According to r2SCAN+rVV10, the reaction HCl(g) → Cl(surface) + 1/2 H2(g) on initially unpassivated rhodium (111) surface with chlorine adsorbed to an areal density of 5.4 atoms/nm² (0.75 nm² supercell) (remark: this method missed its lab check; r2SCAN+rVV10's magnetism here may be an artefact) has a mean energy change of the reaction on going from zero to this coverage of -1.43 eV.

At the r2SCAN+rVV10 level, the reaction OH(surface) + 1/2 Cl2(g) → Cl(surface) + 1/2 O2(g) + 1/2 H2(g) on Si(111) surface with every top-layer Si capped by one OH, after 0.9 OH per nm² are exchanged for Cl (1.15 nm² supercell) (remark: this method missed its lab check on metals) shows a mean energy change of the reaction on going from zero to this coverage of 1.32 eV.

According to RPBE//r2SCAN+rVV10, the reaction HCl(g) → HCl(surface, split or whole) on GaN(10-10), with one NH2 on each top Ga and one H on each top N, after adsorbing 6.1 HCl per nm² (0.99 nm² cell) (remark: not checked against measurements) has a mean energy change of the reaction on going from zero to this coverage of -0.90 eV and a mean reaction energy between 4.1 nm⁻² and this coverage of -0.72 eV.

According to rev-vdW-DF2//r2SCAN+rVV10, the reaction H(surface) + HCl(g) → Cl(surface) + H2(g) on diamond(111), with one H on each top C atom, after replacing 4.6 H per nm² by Cl (0.88 nm² supercell) (remark: r2SCAN+rVV10 missed its lab check on metals) has a mean energy change of the reaction on going from zero to this coverage of 0.58 eV and a mean reaction energy between 1.1 nm⁻² and this coverage of 0.59 eV.

At the r2SCAN+rVV10 level, the reaction H2O(g) → O(surface) + H2(g) on Ge(111)–H (one H per surface Ge) after uptake of 14.4 O per nm² (1.25 nm² supercell) (remark: this method missed its lab check on metals; a rebuilt layer, which a real surface needn't reach) shows a mean energy change of the reaction on going from zero to this coverage of -0.08 eV.

At the RPBE//r2SCAN+rVV10 level, the reaction OH(surface) + HCl(g) → Cl(surface) + H2O(g) on hydroxylated m-ZrO$_{2}$(001) (7.5 bridging OH nm⁻²) after exchange of 1.9 OH nm⁻² for Cl (1.07 nm² supercell) (remark: not checked against measurements) shows a mean energy change of the reaction on going from zero to this coverage of 0.05 eV and a mean reaction energy between 0.9 nm⁻² and this coverage of 0.06 eV.

According to RPBE//r2SCAN+rVV10, the reaction O(surface) + 2 HCl(g) → 2 Cl(surface) + H2O(g) on initially bare SrO-terminated tetragonal SrTiO$_{3}$(001) surface with 2 Cl in place of each of 0.8 O per nm² (1.21 nm² supercell) (remark: not checked against measurements) has a mean energy change of the reaction on going from zero to this coverage of -3.34 eV.

At the r2SCAN+rVV10 level, the reaction HF(g) → F(surface) + 1/2 H2(g) on F/O/Ir(111) with θ_O = 0.25 ML (fcc, 2×2) and 7.9 F nm⁻² (1.02 nm² supercell) (remark: this method missed its lab check; a rebuilt layer, which a real surface needn't reach) shows a mean energy change of the reaction on going from zero to this coverage of 0.39 eV.

According to rev-vdW-DF2//r2SCAN+rVV10, the reaction HF(g) → F(surface) + 1/2 H2(g) on initially clean GaAs(110) after adsorption of 17.7 F atoms per nm² (1.35 nm² supercell) (remark: r2SCAN+rVV10 missed its lab check on metals; a rebuilt layer, which a real surface needn't reach) has a mean energy change of the reaction on going from zero to this coverage of -0.51 eV.